r²SCAN+rVV10 with HSE06 band edges run on SiC (110) (F-43m) on top of orthorhombic GdAlO3 (001) (remark: 4f levels left out) finished: hole barrier from the film into the substrate = 3.08 eV, electron barrier from the substrate into the film = -1.53 eV
r²SCAN+rVV10 with HSE06 band edges run on rhombohedral LaAlO3 (10-14) on top of cubic CsH (110) finished: hole barrier from the film into the substrate = -1.03 eV, electron barrier from the substrate into the film = 0.99 eV
r²SCAN+rVV10 run on Rh(001) on ZrO2(210) (polar orthorhombic hafnia structure) (remark: this method failed a lab check: a work of adhesion's change between two substrates) finished: ideal work of separation = 1.73 J/m2, work of adhesion (lesser of the work of separation and twice the metal surface energy) = 1.73 J/m2, equilibrium contact angle = 116 °
r2SCAN run on Pt3Zn on GaSb(001) finished: interface energy = -0.05 J/m2
HSE06 with spin–orbit coupling run on Cd0.25Zn0.75Te/MgTe0.1875Se0.8125 heterostructure (substrate: GaSb(001)) finished: electron barrier from the first layer into the second layer = -0.045 eV, hole barrier from the first layer into the second layer = 1.281 eV, calculated bandgap of the first layer = 1.725 eV, calculated bandgap of the second layer = 2.961 eV
r²SCAN+rVV10 run on film of hexagonal SrAg5 (0001) on tetragonal Ba2SnO4 (001) (remark: this method failed a lab check: work of separation) finished: ideal work of separation = 0.61 J/m2
r²SCAN+rVV10 with HSE06 band edges run on film of tetragonal MnIr (112) on orthorhombic GdGaO3 (100) (remark: this method failed a lab check: a barrier's change between two metals on one substrate; 4f levels left out) finished: n-type SBH = 2.69 eV, p-type SBH = 3.13 eV
r2SCAN run on type-B NiSi2(111)/Si(111) interface with Sb substituted for Si, 1.95×10¹⁴ cm⁻² (remark: a nearly equal site gives another shift; a lone dopant may differ; an idealized interface; this method failed its lab check) finished: relative energy when substituting for Si in the bulk-like region of Si (main interface site = 0) = 0.64 eV, energy at the substitutional site in the sixth Si atomic layer relative to the main interface site = 0.53 eV, substitutional impurity energy in the third atomic plane of silicon, referenced to the principal interface site = 0.31 eV, solute energy relative to the main interface site (Si site, second atomic layer on the Si side) = 0.14 eV, energy change on moving the impurity from the main interface site to a substitutional site in the first silicon atomic layer = 0.07 eV, relative energy E_rel at the silicon site in the 1st atomic plane of NiSi2 (main interface site taken as zero) = 0.00 eV